DFT results

| Compound | Symmetry | Method | Result |
|---|---|---|---|
| trigonal AcMgIO<sub>6</sub> | P312 | r²SCAN | I–O nearest-neighbor distance 1.88 angstrom; Mg–O nearest-neighbor distance 2.07 angstrom; Ac–O nearest-neighbor distance 2.53 angstrom |
| monoclinic Ba<sub>2</sub>ZnO<sub>3</sub> | C2/c | r²SCAN | Zn–O nearest-neighbor distance 1.88 angstrom; Ba–O nearest-neighbor distance 2.63 angstrom |
| orthorhombic Ti<sub>3</sub>Pd<sub>2</sub>Al<sub>3</sub> | Pmmm | r²SCAN | Pd–Al nearest-neighbor distance 2.70 angstrom; minimum Ti–Ti interatomic distance 2.74 angstrom; Ti–Al nearest-neighbor distance 2.75 angstrom |
| Ac2CuRuO6 | I4/m | r²SCAN+U | Ru–O nearest-neighbor distance 1.94 angstrom; Cu–O nearest-neighbor distance 2.02 angstrom; Ac–O nearest-neighbor distance 2.59 angstrom |
| C12H9Cl2N5OZn2 | C2/c | r²SCAN+rVV10 | O–H nearest-neighbor distance 0.98 angstrom; C–H nearest-neighbor distance 1.08 angstrom; C–N nearest-neighbor distance 1.34 angstrom; minimum C–C interatomic distance 1.39 angstrom; Zn–O nearest-neighbor distance 1.92 angstrom; Zn–Cl nearest-neighbor distance 2.21 angstrom |
| monoclinic Y<sub>2</sub>Au<sub>2</sub>Ga<sub>3</sub> | C2/m | r²SCAN | minimum Ga–Ga interatomic distance 2.54 angstrom; Au–Ga nearest-neighbor distance 2.67 angstrom; Y–Au nearest-neighbor distance 3.05 angstrom |
| tetragonal MnFe<sub>2</sub>Co | I4/mmm | r²SCAN | minimum Fe–Fe interatomic distance 2.54 angstrom; Mn–Co nearest-neighbor distance 2.54 angstrom |
| tetragonal Ca<sub>2</sub>AuIn<sub>7</sub> | P-4m2 | r²SCAN | minimum In–In interatomic distance 2.76 angstrom; Au–In nearest-neighbor distance 2.85 angstrom; Ca–In nearest-neighbor distance 3.45 angstrom |
| La2RuInC | P4/mmm | r²SCAN | Ru–C nearest-neighbor distance 1.97 angstrom; La–C nearest-neighbor distance 2.72 angstrom; La–In nearest-neighbor distance 3.35 angstrom |
| CsCuUS4 | P21/m | r²SCAN+rVV10 | Cu–S nearest-neighbor distance 2.24 angstrom; U–S nearest-neighbor distance 2.54 angstrom; Cs–S nearest-neighbor distance 3.30 angstrom |
| Y3InO | P4/nmm | r²SCAN | Y–O nearest-neighbor distance 2.24 angstrom; Y–In nearest-neighbor distance 3.24 angstrom; minimum Y–Y interatomic distance 3.24 angstrom |
| Ba2YSnO6 | Fm-3m | r²SCAN | Sn–O nearest-neighbor distance 2.05 angstrom; Y–O nearest-neighbor distance 2.22 angstrom; Ba–O nearest-neighbor distance 3.02 angstrom |
| orthorhombic RhPt<sub>6</sub>Cu<sub>5</sub> | Immm | r²SCAN | Pt–Cu nearest-neighbor distance 2.64 angstrom; Rh–Pt nearest-neighbor distance 2.69 angstrom |
| monoclinic Cr<sub>4</sub>O<sub>2</sub>SeS | Pm | r²SCAN | Cr–O nearest-neighbor distance 1.98 angstrom; Cr–S nearest-neighbor distance 2.44 angstrom; Cr–Se nearest-neighbor distance 2.52 angstrom |
| tetragonal Pt<sub>9</sub>Cu<sub>2</sub>Au | P4/mmm | r²SCAN | Pt–Cu nearest-neighbor distance 2.71 angstrom; minimum Pt–Pt interatomic distance 2.72 angstrom; Pt–Au nearest-neighbor distance 2.76 angstrom |
| monoclinic Cs<sub>6</sub>HgBr<sub>5</sub> | C2/m | r²SCAN+rVV10 | Cs–Br nearest-neighbor distance 3.54 angstrom; Cs–Hg nearest-neighbor distance 3.77 angstrom |
| orthorhombic Ba<sub>3</sub>Pd | Imm2 | r²SCAN+rVV10 | Ba–Pd nearest-neighbor distance 3.15 angstrom |
| CrNi2Pt9 | P4/mmm | r²SCAN | Ni–Pt nearest-neighbor distance 2.72 angstrom; minimum Pt–Pt interatomic distance 2.72 angstrom; Cr–Pt nearest-neighbor distance 2.74 angstrom |
| monoclinic Rb<sub>3</sub>(SeO<sub>4</sub>)<sub>2</sub> | C2 | r²SCAN | Se–O nearest-neighbor distance 1.63 angstrom; Rb–O nearest-neighbor distance 2.86 angstrom |
| rhombohedral Rb<sub>4</sub>Ac<sub>3</sub>ScS<sub>8</sub> | R-3m | r²SCAN+rVV10 | Sc–S nearest-neighbor distance 2.72 angstrom; Ac–S nearest-neighbor distance 2.96 angstrom; Rb–S nearest-neighbor distance 3.31 angstrom |
| orthorhombic Rb<sub>2</sub>NaTlP<sub>2</sub> | Ibam | r²SCAN+rVV10 | Tl–P nearest-neighbor distance 2.71 angstrom; Na–P nearest-neighbor distance 2.93 angstrom; Rb–P nearest-neighbor distance 3.46 angstrom |
| tetragonal VNiGa | I4mm | r²SCAN | Ni–Ga nearest-neighbor distance 2.48 angstrom; V–Ni nearest-neighbor distance 2.56 angstrom |
| orthorhombic YPtZn<sub>4</sub> | Cmcm | r²SCAN | minimum Zn–Zn interatomic distance 2.53 angstrom; Pt–Zn nearest-neighbor distance 2.54 angstrom; Y–Zn nearest-neighbor distance 2.98 angstrom |
| triclinic GaPO<sub>2</sub>S<sub>2</sub> | P1 | r²SCAN | P–O nearest-neighbor distance 1.53 angstrom; Ga–O nearest-neighbor distance 1.85 angstrom; P–S nearest-neighbor distance 2.03 angstrom |